Simulation summary

intermetallic NiW2 (space group Fm-3m) was studied in PBEsol, where its volume equals 15.5 Å³ per atom.
Within CHGNet 0.3.0 (machine-learned potential), ordered W0.5Mo0.5O3 (space group P4212) (remark: doubtful) is found to have a volume of 14.5 Å³ per atom.
Within GFN1-xTB (tight binding), Cu3BrI2 (space group Cm) (Imm2 order) is found to have a volume of 28.0 Å³ per atom.
Within PBE, KCuNbN2 (potassium copper niobium nitride) (space group P-4m2) (+1.6% isotropic strain within the (100) plane) is found to have a volume of 17.9 Å³ per atom.
PtPd2NiGe4 (platinum palladium nickel germanide) (space group Pm) (-3% isotropic strain within the (001) plane) was studied in r2SCAN, where its volume equals 15.1 Å³ per atom.
Within PET-OMat-S (machine-learned potential), Nb2AlC MAX phase (space group P63/mmc) (-0.75% biaxial strain in the (0001) plane) is found to have a volume of 14.7 Å³ per atom.
Within PBEsol, SnSi3 (space group R3m) (+4.5% biaxial strain in the (0001) plane) is found to have a volume of 25.0 Å³ per atom.
Mn2CoCuSb2 (space group P-4m2) (-1.5% biaxial strain in the (100) plane) was studied in MACE-MPA-0 (machine-learned potential), where its volume equals 17.4 Å³ per atom.
LiBiS2 (lithium bismuth sulfide) (space group P4/mmm) (+1.5% isotropic strain within the (001) plane) was studied in CHGNet 0.3.0 (machine-learned potential), where its volume equals 22.7 Å³ per atom.
LaSc3N4 (lanthanum scandium nitride) (space group Cmmm) was studied in r2SCAN, where its volume equals 13.2 Å³ per atom.
Within PBE, intermetallic CoNi3Al4 (space group R-3m) is found to have a volume of 12.1 Å³ per atom.
Within MACE-MPA-0 (machine-learned potential), CTaTiV (space group R3m) is found to have a volume of 13.9 Å³ per atom.
HfZrTa2O8 (hafnium zirconium tantalum oxide) (space group Pm) (ε_[100] = -3%, uniaxial) was studied in PBEsol, where its volume equals 10.8 Å³ per atom.
ScCu2InO4 (scandium copper indium oxide) (space group C2/m) (ε_[001] = -1.5%, uniaxial) was studied in r2SCAN, where its volume equals 13.2 Å³ per atom.
Rb2CdHfSe4 (rubidium cadmium hafnium selenide) (space group P-6m2) (+0.75% isotropic strain within the (0001) plane) was studied in PET-OMAD-S (machine-learned potential), where its volume equals 33.3 Å³ per atom.
Within PET-OMat-S (machine-learned potential), ordered Ga0.75Al0.25 (space group I4/mmm) (under 16 GPa pressure) is found to have a volume of 15.0 Å³ per atom.